monoclinic CdLiKO2 (#12) by r²SCAN => E_f -1.50 eV/atom
orthorhombic CuFeO5P (#62) by r²SCAN+U => E_f -1.87 eV/atom